First-principles data

- adsorbate-free GaAs(110), reaction Zn(C2H5)2(g) → ZnC2H5* + C2H5* (dissociative adsorption; ZnC2H5 goes to the As atom and C2H5 to the Ga atom) at two top atoms that face each other across a trough (bare Ga and bare As), 1.35 nm² surface cell: RPBE//r2SCAN+rVV10 (remark: r2SCAN+rVV10 missed its lab check on barriers) activation barrier (from the adsorbed state) 0.10 eV, transition-state energy (relative to the separated reactants) 0.45 eV, reverse barrier 0.39 eV, overall barrier (largest rise from any state to a later one) 0.45 eV
- amorphous InGaZnO4, reaction Ga-O + CH3OH → Ga-OCH3 + H-O of one molecule with one Ga-O bond, at one 1.84 Å bond picked for a low product, with the attacked Ga bonded to 4 O, and the leaving O to 2 Ga and 1 Zn at angles of 111° and 123° to the bond: rev-vdW-DF2 on r2SCAN+rVV10 geometries (remark: barely checked against measurements; a learned potential made the glass; other bonds change too; probably about 0.2 eV too low, to judge by coupled cluster on molecules; the search is unsure in glasses with a metal; includes the molecule's move from another atom, where it may react more easily) activation barrier (from the molecule's lowest state beside the bond) 0.72 eV
- otherwise bare Si(001)-(2×1) strained +3.0% in plane, reaction SiH3* → SiH2* + H* (decomposition of an adsorbed fragment; the group's H moves to a surface Si atom that is two bonds from its site) at the two atoms of one dimer (Si-SiH3 and Si-H), 2.51 nm² surface cell: HSE06-D3(BJ)//r2SCAN+rVV10 (remark: r2SCAN+rVV10 missed its lab check on barriers; a bare dimer is flat rather than buckled in some state; a spin crossing wasn't calculated; on this stretched face a flat dimer may be lower) activation barrier (largest rise from a minimum to a saddle) 0.99 eV
- clean monoclinic HfO<sub>2</sub>(001) surface, etch step PF3(g) → F (on 2 Hf) + PF2 (on 1 Hf and 1 O), with the surface's Hf-O parted (PF3 breaking its P-F bond), 1.06 nm² surface cell: ωB97M-V//r2SCAN+rVV10 (remark: not checked against measurements; the surface is metastable, as it has a lower form) activation barrier (from the adsorbed state) 0.07 eV, transition-state energy (relative to the separated reactants) -0.77 eV, reverse barrier 2.50 eV, overall barrier (largest rise from any state to a later one) 0.07 eV
- a-ZrF<sub>4</sub>, ligand transfer F* + TiCl4 → Cl* + TiFCl3, which hands Cl to a top Zr atom (originally bonded to 6 F), 1.39 nm² surface cell: RPBE//r2SCAN+rVV10 (remark: r2SCAN+rVV10 missed its lab check on barriers; a higher saddle may lie on the way; one site of one small amorphous model) activation barrier (from the adsorbed state) 0.06 eV, transition-state energy (relative to the separated reactants) 0.57 eV, reverse barrier (from the adsorbed products) -0.21 eV, overall barrier (largest rise from any state to a later one, desorption included) 0.78 eV
- SiO<sub>2</sub>(101) (α-cristobalite, 4.9 single silanols/nm²), reaction O-SiCl3* + H2O + pyridine → O-SiCl2(OH)* + pyridine·HCl (co-reactant's ligand exchange; following O-H* + SiCl4 → O-SiCl3* + HCl; the grafted Si is bonded to one O of the surface), 1.63 nm² supercell: rev-vdW-DF2//r2SCAN+rVV10 (remark: r2SCAN+rVV10 missed its lab check on barriers; a higher saddle may lie on the way; the saddle covers only a later part of the step) activation barrier (from the adsorbed state) 0.24 eV, transition-state energy (relative to the separated reactants) -1.44 eV, overall barrier (largest rise from any state to a later one, desorption included) 1.41 eV
- hydroxylated wurtzite ZnO(10-10) with 3.0 terminal OH, 3.0 bridging OH and 3.0 H<sub>2</sub>O per nm², reaction O-H* + Hf(NMe2)4 → O-Hf(NMe2)3* + HNMe2 (first ligand exchange), 1.34 nm² surface cell: HSE06-D3(BJ)//r2SCAN+rVV10 (remark: r2SCAN+rVV10 missed its lab check on barriers; a barrierless path may exist) activation barrier (from the adsorbed state) 0.01 eV, transition-state energy (relative to the separated reactants) -1.49 eV, reverse barrier (from the adsorbed products) 0.15 eV
- Pt(111) clean surface, reaction Et* → CH2=CH2* + H* (ligand's decomposition on a metal; following C2H6 → Et* + H), 1.07 nm² surface cell: RPBE//r2SCAN+rVV10 (remark: its electronic state is in doubt) activation barrier 0.87 eV, reverse barrier 0.89 eV
- Ge(111), with one H on each top Ge atom, etch step (*Ge)SiH2(OH) + HF(g) → *GeH + SiH2F(OH)(g) (HF breaking the last Si-Ge back bond), 1.25 nm² cell: RPBE//r2SCAN+rVV10 (remark: r2SCAN+rVV10 missed its lab check on barriers) activation barrier (from the adsorbed state) 1.57 eV, transition-state energy (relative to the separated reactants) 1.38 eV, reverse barrier (from the adsorbed products) 2.40 eV
- otherwise hydrogen-terminated 4H-SiC(11-20) surface, reaction SiH2(g) + CH3* → CH2(SiH3)* (insertion in a surface bond) at a surface Si atom, adsorbate on an adjacent C: H, cell area: 1.07 nm²: r2SCAN+rVV10 (remark: not checked against measurements) activation barrier (from the adsorbed state) 0.65 eV, transition-state energy (relative to the separated reactants) 0.17 eV, reverse barrier 2.94 eV
- Ru(0001) with 4.0×10¹⁴ cm⁻² O adsorbed on the terrace, etch step *RuO3 + *O → RuO4(g) (the Ru is an adatom, and takes O from the terrace), 1.01 nm² surface cell: rev-vdW-DF2//r2SCAN+rVV10 (remark: not checked against measurements; a lower path may exist; a structure isn't fully relaxed; other bonds change too; the saddle may be that of another motion) activation barrier 0.88 eV, reverse barrier (from an intermediate) 0.27 eV
- β-Si<sub>3</sub>N<sub>4</sub>(0001) surface with 6.0 OH and 6.0 NH groups per nm², etch step (*N)2(*NH)SiF + HF(g) + NH3(g) → (*N)2SiF2···*NH2 + NH3(g) (HF adding across the Si-N back bond (to *NH), with NH3 as the proton's relay), 1.50 nm² surface cell: rev-vdW-DF2//r2SCAN+rVV10 (remark: r2SCAN+rVV10 missed its lab check on barriers; a lower path may exist; the surface is metastable, as it has a lower form) activation barrier (from the adsorbed state) 1.66 eV, transition-state energy (relative to the separated reactants) 0.23 eV, reverse barrier (from the adsorbed products) 0.81 eV, overall barrier (largest rise from any state to a later one, desorption included) 1.72 eV
- adsorbate-free InSb(110), reaction Zn(CH3)2(g) → ZnCH3* + CH3* (dissociative adsorption; ZnCH3 goes to the Sb atom and CH3 to the In atom) at two bonded surface atoms (bare In and bare Sb), 1.80 nm² surface cell: ωB97M-V//r2SCAN+rVV10 (remark: r2SCAN+rVV10 missed its lab check on barriers; a lower path may exist) activation barrier (from the adsorbed state) 0.62 eV, transition-state energy (relative to the separated reactants) -0.17 eV, reverse barrier 0.82 eV, overall barrier (largest rise from any state to a later one) 0.62 eV
- bare Cu(100), reaction H2 → H* + H* (dissociative adsorption), 1.01 nm² cell: rev-vdW-DF2//r2SCAN+rVV10 (remark: r2SCAN+rVV10 missed its lab check on barriers) activation barrier (from the adsorbed state) 0.39 eV, transition-state energy (relative to the separated reactants) 0.44 eV, reverse barrier 0.75 eV, overall barrier (largest rise from any state to a later one) 0.44 eV
- clean β2(2×4)-reconstructed InAs(001), reaction Ga(C2H5)3(g) → Ga(C2H5)2* + C2H5* (dissociative adsorption; Ga(C2H5)2 goes to the As atom and C2H5 to the In atom) at a threefold atom at the trench's edge and the dimer atom that it bears (bare In and bare As), 2.96 nm² surface cell: RPBE//r2SCAN+rVV10 (remark: r2SCAN+rVV10 missed its lab check on barriers) activation barrier (from the adsorbed state) 0.02 eV, transition-state energy (relative to the separated reactants) 0.41 eV, reverse barrier 0.52 eV, overall barrier (largest rise from any state to a later one) 0.41 eV
- bare In<sub>0.5</sub>Ga<sub>0.5</sub>As(110) slab, etch step CHF3(g) → CHF2 (on 1 As) + F (on 1 Ga) (CHF3 breaking its C-F bond), 1.46 nm² surface cell: RPBE//r2SCAN+rVV10 (remark: not checked against measurements; the alloy is an ordered stand-in) activation barrier (from the adsorbed state) 1.48 eV, transition-state energy (relative to the separated reactants) 1.59 eV, reverse barrier 1.71 eV, overall barrier (largest rise from any state to a later one) 1.59 eV
- TiN(111), with a full layer of NH in the places of the next N, reaction N-H* + ZnEt2 → N-ZnEt* + C2H6 (first ligand exchange), 0.93 nm² cell: rev-vdW-DF2//r2SCAN+rVV10 (remark: r2SCAN+rVV10 missed its lab check on barriers) activation barrier (from the adsorbed state) 0.80 eV, transition-state energy (relative to the separated reactants) 0.31 eV, reverse barrier (from the adsorbed products) 1.81 eV, overall barrier (largest rise from any state to a later one, desorption included) 0.80 eV
- GaF3(01-12) at its fivefold site, ligand transfer F* + BCl3 → Cl* + BFCl2, which hands Cl to a top Ga atom (originally bonded to 5 F; already with 1 Cl in place of as many F), 2.01 nm² cell: RPBE//r2SCAN+rVV10 (remark: r2SCAN+rVV10 missed its lab check on barriers; other bonds change too) activation barrier (from an intermediate) 0.42 eV, transition-state energy (relative to the separated reactants) 0.27 eV, reverse barrier (from an intermediate) 0.33 eV
- InF3(01-12), ligand transfer F* + AlCl(CH3)2 → CH3* + AlFCl(CH3), which hands CH3 to a top In atom (originally bonded to 6 F; already with 1 CH3 in place of as many F), 1.17 nm² cell: RPBE//r2SCAN+rVV10 (remark: r2SCAN+rVV10 missed its lab check on barriers; a higher saddle may lie on the way; a lower path may exist; the barrier may be largely the molecule's release from another site) activation barrier (from the adsorbed state) 3.26 eV, transition-state energy (relative to the separated reactants) 2.06 eV
- otherwise clean adatom-terminated Ge(111)(2×2), reaction Br* + H* → HBr(g) (recombinative desorption) at an adatom and the nearest rest atom (Ge-Br and Sn-H), 1.66 nm² surface cell: RPBE//r2SCAN+rVV10 (remark: r2SCAN+rVV10 missed its lab check on barriers) activation barrier 0.90 eV, reverse barrier (from the adsorbed products) 0.18 eV, overall barrier (largest rise from any state to a later one, desorption included) 0.90 eV
- CuCl(110), ligand transfer Cl* + Si(CH3)3(NMe2) → NMe2* + SiCl(CH3)3, which hands NMe2 to a top Cu atom (originally bonded to 3 Cl), 1.60 nm² surface cell: HSE06-D3(BJ)//r2SCAN+rVV10 (remark: r2SCAN+rVV10 missed its lab check on barriers; the whole slab distorted, so it may not be the real surface) activation barrier (from the adsorbed state) 2.26 eV, transition-state energy (relative to the separated reactants) 1.35 eV, reverse barrier (from the adsorbed products) 0.03 eV
- GaN(0001) surface with OH on three out of every four top Ga atoms and H<sub>2</sub>O on the fourth, reaction O-H* + ZnEt2 → O-ZnEt* + C2H6 (first ligand exchange), 1.05 nm² surface cell: ωB97M-V//r2SCAN+rVV10 (remark: r2SCAN+rVV10 missed its lab check on barriers; a higher saddle may lie on the way; other bonds change too; the polar slab has an unscreened field; the saddle covers only a later part of the step) activation barrier (from the start of the path) 0.05 eV, transition-state energy (relative to the separated reactants) -2.49 eV, overall barrier (largest rise from any state to a later one, desorption included) 0.25 eV
- In<sub>2</sub>O<sub>3</sub> (amorphous), reaction In-O + NH3 → In-NH2 + H-O of one molecule with one In-O bond, site: one bond selected for low TS energy, length: 2.1 Å, attacked In neighbours: 5 O, leaving O neighbours: 4 In, angles to the bond at O: 109°, 122°, 123°: PBE0-D3(BJ) on r2SCAN+rVV10 geometries (remark: barely checked against measurements; a learned potential made the glass; other bonds change too; probably about 0.2 eV too low, to judge by coupled cluster on molecules; the search is unsure in glasses with a metal; includes the molecule's move from another atom, where it may react more easily; leaves out any barrier to the bond's final parting) activation barrier (from the molecule's lowest state beside the bond) 0.18 eV
- ZnF2(110) with one added ZnF2 unit, ligand transfer F* + SiCl2(CH3)2 → Cl* + SiFCl(CH3)2, which hands Cl to the added Zn atom (originally bonded to 5 F), 1.65 nm² cell: HSE06-D3(BJ)//r2SCAN+rVV10 (remark: r2SCAN+rVV10 missed its lab check on barriers) activation barrier (from the adsorbed state) 0.24 eV, transition-state energy (relative to the separated reactants) -0.79 eV, reverse barrier (from the adsorbed products) 1.04 eV
- Si0.5Ge0.5(100)-(2×1), with one F on each dimer atom, etch step (*Ge)(*Si)GeF2 + HF(g) → (*Ge)GeF3 + *SiH (HF breaking the Ge-Si back bond; once the site has reacted with 1 F2), at the Ge that starts bonded to F at 1.72, F at 1.78, Si at 2.40 and Ge at 2.43 Å, whose 2.40 Å bond breaks, 1.22 nm² cell: r2SCAN+rVV10 (remark: this method missed its lab check on barriers; one random arrangement of the alloy) activation barrier (from the adsorbed state) 1.93 eV, transition-state energy (relative to the separated reactants) 1.36 eV, reverse barrier 1.62 eV
- hydroxyl-terminated α-Al<sub>2</sub>O<sub>3</sub>(0001), 15.3 bridging OH per nm², reaction O-H* + (O)2AlEt* → (O)3Al* + C2H6 (later ligand exchange; following O-H* + AlEt3 → O-AlEt2* + C2H6 and then O-H* + O-AlEt2* → (O)2AlEt* + C2H6; the grafted Al is bonded to two O and one OH of the surface), 1.37 nm² surface cell: ωB97M-V//r2SCAN+rVV10 (remark: r2SCAN+rVV10 missed its lab check on barriers) activation barrier 1.21 eV, reverse barrier (from the adsorbed products) 1.48 eV
- clean GaN(10-10) but for one Sc atom in the closest like top site not directly bonded to the site, reaction H* + H* → H2(g) (recombinative desorption) at two bonded surface atoms (Ga-H and N-H), 1.32 nm² surface cell: rev-vdW-DF2//r2SCAN+rVV10 (remark: r2SCAN+rVV10 missed its lab check on barriers) activation barrier 2.36 eV, reverse barrier (from the adsorbed products) 0.83 eV
- clean InN(10-10), reaction Ga(C2H5)3(g) → Ga(C2H5)2* + C2H5* (dissociative adsorption; Ga(C2H5)2 goes to the N atom and C2H5 to the In atom) at two bonded surface atoms (bare In and bare N), 1.61 nm² cell: r2SCAN+rVV10 (remark: this method missed its lab check on barriers) activation barrier (from the adsorbed state) 0.12 eV, transition-state energy (relative to the separated reactants) -2.13 eV, reverse barrier 0.76 eV
- clean (0001) surface of AlN with aluminum adatoms in a 2×2 pattern, reaction PH3(g) → PH2* + H* (dissociative adsorption; PH2 goes to the Al rest atom and H to the Al adatom) at an adatom and the nearest rest atom (bare Al and bare Al), 1.00 nm² supercell: HSE06-D3(BJ)//r2SCAN+rVV10 (remark: r2SCAN+rVV10 missed its lab check on barriers; a lower path may exist; one fragment hasn't reached its own site) activation barrier (from the adsorbed state) 0.73 eV, transition-state energy (relative to the separated reactants) -0.91 eV
- Ta(110) clean surface, reaction Me* → CH2* + H* (ligand's decomposition on a metal; following CH4 → Me* + H), 1.23 nm² surface cell: rev-vdW-DF2//r2SCAN+rVV10 activation barrier 0.40 eV, reverse barrier 0.99 eV
- bare monoclinic ZrO2(-111), etch step *ZrCl + *O + HCl(g) → *ZrCl-Cl + *O-H, where Cl is shared with Zr (HCl splitting its H-Cl bond; once the site has reacted with 1 HCl), 1.33 nm² cell: ωB97M-V//r2SCAN+rVV10 (remark: not checked against measurements; a barrierless path may exist; a higher saddle may lie on the way; no saddle was found) activation barrier (from the start of the path) 0.25 eV
- clean GaP(110) slab, reaction Bi(CH3)3(g) → Bi(CH3)2* + CH3* (dissociative adsorption; Bi(CH3)2 goes to the P atom and CH3 to the Ga atom) at two bonded surface atoms (bare Ga and bare P), 1.25 nm² supercell: RPBE//r2SCAN+rVV10 (remark: r2SCAN+rVV10 missed its lab check on barriers) activation barrier (from the adsorbed state) 1.10 eV, transition-state energy (relative to the separated reactants) 1.09 eV, reverse barrier 1.42 eV